Simulation summary

[PBEsol] PbCdSn2TeSe3 in Pmmm: volume per atom = 26.9 Å^3/atom
[r2SCAN] Nb4Mo3Pt in Pmmm: volume per atom = 16.7 Å^3/atom
[SevenNet-l3i5 (machine-learned potential)] AgSc3As2Se2 in P-4m2: volume per atom = 28.7 Å^3/atom
[GFN1-xTB (tight binding)] ordered In0.5Al0.5P0.5As0.5 in Pmm2: volume per atom = 24.1 Å^3/atom
[SCAN+rVV10] MgTiRuIr in Imm2: volume per atom = 14.2 Å^3/atom
[r2SCAN] AcCuOTe in P4/nmm, +2% biaxial strain in the (001) plane: volume per atom = 22.1 Å^3/atom
[PBEsol] Ba2LaTaO6 in C2/m, at 10 GPa: volume per atom = 14.8 Å^3/atom
[r2SCAN] ordered Si0.5Ge0.25Sn0.25 in R3m, at 2 gigapascals: volume per atom = 23.5 Å^3/atom